Relaxed structures from a DFT study of Rh2Si (Pnma); Co2Si-type structure, axes b < a < c, in tension along [010]

They can include metastable forms, forms that only their symmetry keeps from distorting, and reference structures, such as a clean host or a free molecule. Many lattices were held, and may come from another functional.

The crystal (Rh2Si), relaxed in r2SCAN with its tensile strain held at 1% and its other strains free:
{"group": "Pnma", "cell": {"a": 5.437, "b": 3.961, "c": 7.341}, "sites": [["Rh", "4c", 0.0263, 0.25, 0.8038], ["Rh", "4c", 0.1584, 0.25, 0.4294], ["Si", "4c", 0.2222, 0.25, 0.1051]]}

The crystal (Rh2Si), relaxed in r2SCAN with its tensile strain held at 2.5% and its other strains free:
{"group": "Pnma", "cell": {"a": 5.397, "b": 4.02, "c": 7.315}, "sites": [["Rh", "4c", 0.0254, 0.25, 0.6969], ["Rh", "4c", 0.1587, 0.25, 0.0719], ["Si", "4c", 0.2201, 0.25, 0.3971]]}

The crystal (Rh2Si), relaxed in r2SCAN with its tensile strain held at 5% and its other strains free:
{"group": "Pnma", "cell": {"a": 5.346, "b": 4.118, "c": 7.265}, "sites": [["Rh", "4c", 0.0232, 0.25, 0.6978], ["Rh", "4c", 0.1592, 0.25, 0.0745], ["Si", "4c", 0.2179, 0.25, 0.4008]]}

The crystal (Rh2Si), relaxed in r2SCAN with its tensile strain held at 7.5% and its other strains free:
{"group": "Pnma", "cell": {"a": 5.303, "b": 4.216, "c": 7.213}, "sites": [["Rh", "4c", 0.0195, 0.25, 0.1986], ["Rh", "4c", 0.1598, 0.25, 0.5779], ["Si", "4c", 0.2166, 0.25, 0.905]]}

The crystal (Rh2Si), relaxed in r2SCAN with its tensile strain held at 10% and its other strains free:
{"group": "Pnma", "cell": {"a": 5.27, "b": 4.314, "c": 7.153}, "sites": [["Rh", "4c", 0.0153, 0.25, 0.6999], ["Rh", "4c", 0.1615, 0.25, 0.0823], ["Si", "4c", 0.2171, 0.25, 0.41]]}

The crystal (Rh2Si), relaxed in r2SCAN with its tensile strain held at 12.5% and its other strains free:
{"group": "Pnma", "cell": {"a": 5.246, "b": 4.412, "c": 7.089}, "sites": [["Rh", "4c", 0.0121, 0.25, 0.7022], ["Rh", "4c", 0.1647, 0.25, 0.0871], ["Si", "4c", 0.2198, 0.25, 0.4155]]}

The crystal (Rh2Si), relaxed in r2SCAN with its tensile strain held at 15% and its other strains free:
{"group": "Pnma", "cell": {"a": 5.227, "b": 4.51, "c": 7.028}, "sites": [["Rh", "4c", 0.0098, 0.25, 0.7051], ["Rh", "4c", 0.1685, 0.25, 0.0919], ["Si", "4c", 0.2232, 0.25, 0.4211]]}

The crystal (Rh2Si), relaxed in r2SCAN with its tensile strain held at 20% and its other strains free:
{"group": "Pnma", "cell": {"a": 5.207, "b": 4.706, "c": 6.834}, "sites": [["Rh", "4c", 0.0072, 0.25, 0.7227], ["Rh", "4c", 0.2035, 0.25, 0.1079], ["Si", "4c", 0.25, 0.25, 0.4424]]}

The crystal (Rh2Si), relaxed in r2SCAN with its tensile strain held at 17.5% and its other strains free:
{"group": "Pnma", "cell": {"a": 5.204, "b": 4.608, "c": 6.969}, "sites": [["Rh", "4c", 0.009, 0.25, 0.7909], ["Rh", "4c", 0.1759, 0.25, 0.4026], ["Si", "4c", 0.2289, 0.25, 0.0725]]}

The crystal (Rh2Si), relaxed in r2SCAN with its tensile strain held at 19.38% and its other strains free:
{"group": "Pnma", "cell": {"a": 5.193, "b": 4.682, "c": 6.902}, "sites": [["Rh", "4c", 0.0086, 0.25, 0.2849], ["Rh", "4c", 0.188, 0.25, 0.8965], ["Si", "4c", 0.2383, 0.25, 0.5648]]}

The crystal (Rh2Si), relaxed in r2SCAN with its tensile strain held at 18.18% and its other strains free:
{"group": "Pnma", "cell": {"a": 5.199, "b": 4.635, "c": 6.947}, "sites": [["Rh", "4c", 0.0088, 0.25, 0.2109], ["Rh", "4c", 0.1795, 0.25, 0.5994], ["Si", "4c", 0.2316, 0.25, 0.9299]]}

The crystal (Rh2Si), relaxed in r2SCAN with its tensile strain held at 18.75% and its other strains free:
{"group": "Pnma", "cell": {"a": 5.198, "b": 4.657, "c": 6.923}, "sites": [["Rh", "4c", 0.0086, 0.25, 0.787], ["Rh", "4c", 0.1839, 0.25, 0.3986], ["Si", "4c", 0.2354, 0.25, 0.0673]]}

The crystal (Rh2Si), relaxed in PBEsol with its tensile strain held at 1% and its other strains free:
{"group": "Pnma", "cell": {"a": 5.336, "b": 3.962, "c": 7.376}, "sites": [["Rh", "4c", 0.026, 0.75, 0.201], ["Rh", "4c", 0.1618, 0.75, 0.5705], ["Si", "4c", 0.2154, 0.75, 0.8966]]}

The crystal (Rh2Si), relaxed in PBEsol with its tensile strain held at 2.5% and its other strains free:
{"group": "Pnma", "cell": {"a": 5.305, "b": 4.021, "c": 7.344}, "sites": [["Rh", "4c", 0.0249, 0.25, 0.2013], ["Rh", "4c", 0.1617, 0.25, 0.5718], ["Si", "4c", 0.2136, 0.25, 0.8985]]}

The crystal (Rh2Si), relaxed in PBEsol with its tensile strain held at 5% and its other strains free:
{"group": "Pnma", "cell": {"a": 5.259, "b": 4.119, "c": 7.289}, "sites": [["Rh", "4c", 0.0227, 0.25, 0.2982], ["Rh", "4c", 0.162, 0.25, 0.9258], ["Si", "4c", 0.2114, 0.25, 0.5984]]}

The crystal (Rh2Si), relaxed in PBEsol with its tensile strain held at 7.5% and its other strains free:
{"group": "Pnma", "cell": {"a": 5.224, "b": 4.217, "c": 7.23}, "sites": [["Rh", "4c", 0.0193, 0.25, 0.7024], ["Rh", "4c", 0.1629, 0.25, 0.0774], ["Si", "4c", 0.2107, 0.25, 0.4055]]}

The crystal (Rh2Si), relaxed in PBEsol with its tensile strain held at 10% and its other strains free:
{"group": "Pnma", "cell": {"a": 5.2, "b": 4.315, "c": 7.163}, "sites": [["Rh", "4c", 0.0148, 0.25, 0.2038], ["Rh", "4c", 0.165, 0.25, 0.5816], ["Si", "4c", 0.2119, 0.25, 0.9105]]}

The crystal (Rh2Si), relaxed in PBEsol with its tensile strain held at 12.5% and its other strains free:
{"group": "Pnma", "cell": {"a": 5.179, "b": 4.413, "c": 7.093}, "sites": [["Rh", "4c", 0.0117, 0.75, 0.2938], ["Rh", "4c", 0.1688, 0.75, 0.9135], ["Si", "4c", 0.215, 0.75, 0.5839]]}

The crystal (Rh2Si), relaxed in PBEsol with its tensile strain held at 17.5% and its other strains free:
{"group": "Pnma", "cell": {"a": 5.183, "b": 4.61, "c": 6.849}, "sites": [["Rh", "4c", 0.0058, 0.75, 0.2249], ["Rh", "4c", 0.2079, 0.75, 0.6049], ["Si", "4c", 0.2464, 0.75, 0.9406]]}

The crystal (Rh2Si), relaxed in PBEsol with its tensile strain held at 16.88% and its other strains free:
{"group": "Pnma", "cell": {"a": 5.165, "b": 4.585, "c": 6.939}, "sites": [["Rh", "4c", 0.008, 0.25, 0.2845], ["Rh", "4c", 0.1878, 0.25, 0.9013], ["Si", "4c", 0.2314, 0.25, 0.5689]]}

The crystal (Rh2Si), relaxed in PBEsol with its tensile strain held at 16.25% and its other strains free:
{"group": "Pnma", "cell": {"a": 5.162, "b": 4.56, "c": 6.972}, "sites": [["Rh", "4c", 0.0085, 0.25, 0.7129], ["Rh", "4c", 0.1819, 0.25, 0.0959], ["Si", "4c", 0.2264, 0.25, 0.4275]]}

The crystal (Rh2Si), relaxed in PBEsol with its tensile strain held at 15% and its other strains free:
{"group": "Pnma", "cell": {"a": 5.164, "b": 4.511, "c": 7.022}, "sites": [["Rh", "4c", 0.0094, 0.25, 0.7904], ["Rh", "4c", 0.175, 0.25, 0.408], ["Si", "4c", 0.2204, 0.25, 0.0775]]}

The crystal (Rh2Si), relaxed in PBEsol with its tensile strain held at 15.73% and its other strains free:
{"group": "Pnma", "cell": {"a": 5.163, "b": 4.54, "c": 6.994}, "sites": [["Rh", "4c", 0.009, 0.25, 0.7886], ["Rh", "4c", 0.1786, 0.25, 0.4059], ["Si", "4c", 0.2236, 0.25, 0.0748]]}

The crystal (Rh2Si), relaxed in RPBE with its tensile strain held at 1% and its other strains free:
{"group": "Pnma", "cell": {"a": 5.505, "b": 4.015, "c": 7.427}, "sites": [["Rh", "4c", 0.0253, 0.25, 0.3041], ["Rh", "4c", 0.1582, 0.25, 0.9289], ["Si", "4c", 0.2222, 0.25, 0.6046]]}

The crystal (Rh2Si), relaxed in RPBE with its tensile strain held at 2.5% and its other strains free:
{"group": "Pnma", "cell": {"a": 5.466, "b": 4.074, "c": 7.4}, "sites": [["Rh", "4c", 0.0244, 0.25, 0.8034], ["Rh", "4c", 0.1584, 0.25, 0.4276], ["Si", "4c", 0.2202, 0.25, 0.1025]]}

The crystal (Rh2Si), relaxed in RPBE with its tensile strain held at 5% and its other strains free:
{"group": "Pnma", "cell": {"a": 5.414, "b": 4.174, "c": 7.351}, "sites": [["Rh", "4c", 0.0224, 0.25, 0.8026], ["Rh", "4c", 0.1588, 0.25, 0.4248], ["Si", "4c", 0.2179, 0.25, 0.0989]]}

The crystal (Rh2Si), relaxed in RPBE with its tensile strain held at 7.5% and its other strains free:
{"group": "Pnma", "cell": {"a": 5.373, "b": 4.273, "c": 7.298}, "sites": [["Rh", "4c", 0.0188, 0.25, 0.8018], ["Rh", "4c", 0.1594, 0.25, 0.4214], ["Si", "4c", 0.2167, 0.25, 0.0947]]}

The crystal (Rh2Si), relaxed in RPBE with its tensile strain held at 10% and its other strains free:
{"group": "Pnma", "cell": {"a": 5.34, "b": 4.372, "c": 7.239}, "sites": [["Rh", "4c", 0.0151, 0.25, 0.8003], ["Rh", "4c", 0.1612, 0.25, 0.4172], ["Si", "4c", 0.2173, 0.25, 0.0898]]}

The crystal (Rh2Si), relaxed in RPBE with its tensile strain held at 12.5% and its other strains free:
{"group": "Pnma", "cell": {"a": 5.313, "b": 4.472, "c": 7.179}, "sites": [["Rh", "4c", 0.0119, 0.25, 0.7979], ["Rh", "4c", 0.1646, 0.25, 0.4124], ["Si", "4c", 0.2197, 0.25, 0.0843]]}

The crystal (Rh2Si), relaxed in RPBE with its tensile strain held at 15% and its other strains free:
{"group": "Pnma", "cell": {"a": 5.292, "b": 4.571, "c": 7.117}, "sites": [["Rh", "4c", 0.0097, 0.25, 0.7948], ["Rh", "4c", 0.1692, 0.25, 0.4074], ["Si", "4c", 0.2234, 0.25, 0.0785]]}

The crystal (Rh2Si), relaxed in RPBE with its tensile strain held at 20% and its other strains free:
{"group": "Pnma", "cell": {"a": 5.274, "b": 4.77, "c": 6.916}, "sites": [["Rh", "4c", 0.007, 0.25, 0.7774], ["Rh", "4c", 0.204, 0.25, 0.3913], ["Si", "4c", 0.2492, 0.75, 0.5568]]}

The crystal (Rh2Si), relaxed in RPBE with its tensile strain held at 18.75% and its other strains free:
{"group": "Pnma", "cell": {"a": 5.266, "b": 4.72, "c": 7.002}, "sites": [["Rh", "4c", 0.0084, 0.25, 0.7863], ["Rh", "4c", 0.1859, 0.25, 0.3974], ["Si", "4c", 0.2369, 0.25, 0.0661]]}

The crystal (Rh2Si), relaxed in RPBE with its tensile strain held at 17.5% and its other strains free:
{"group": "Pnma", "cell": {"a": 5.275, "b": 4.67, "c": 7.047}, "sites": [["Rh", "4c", 0.009, 0.25, 0.7903], ["Rh", "4c", 0.1777, 0.25, 0.4016], ["Si", "4c", 0.2306, 0.25, 0.0713]]}
